First-principles data

Within r²SCAN, tetragonal SrY2Au2 (P4/mbm) is found to have a volume of 27.1 Å^3/atom.
Within r²SCAN+U, rhombohedral CsCoRu2O8 (R-3) is found to have a volume of 16.9 Å^3/atom.